First-principles data

beta-cristobalite SiO2 [I-42d, #122], +2% biaxial strain in the (001) plane / PBEsol / strain along the (001) plane normal -0.628 %
AgMgPdSn [F-43m], on the lattice of LiMgPdSn / optB88-vdW / lowest zone-centre optic mode frequency (negative when imaginary) 103.1 cm⁻¹
zinc-blende AlP, +2% biaxial strain in the (001) plane, other dimensions held / PBEsol / calculated band-gap energy 1.4 eV; vs experiment: unstrained AlP (F-43m): band gap = 2.45 eV (300 K)
chalcopyrite CuTlSe2 / PBEsol / G_Hill 18.92 GPa / isotropic Young's modulus in the Voigt–Reuss–Hill (VRH) scheme 51.05 GPa / c11 70.38 GPa / c12 49.49 GPa / c13 48.98 GPa / c33 71.63 GPa
HfNbC2 [P4/mmm, #123] / PBE / ΔEf -0.8 eV/atom
AlBPSb [P3m1], at 12 GPa / PET-MAD-S 1.6 (machine-learned potential) / average lattice thermal conductivity at 300 K 91.90 W/mK / lattice contribution to the thermal conductivity normal to the c axis at 300 K 106.3 W/mK / lattice thermal conductivity κL along c at 300 K 63.05 W/mK / average lattice thermal conductivity of the isotopically pure crystal at 300 K 95.86 W/mK
YPt2 [Fd-3m] / PBE / calculated band-gap energy 0.0 eV; vs experiment: band gap = 0 eV (C15, a metal, no gap)
Al2BP3 [I-4m2, #119], +0.5% uniaxial strain along [100] / r2SCAN / calculated minimum direct band gap 1.229 eV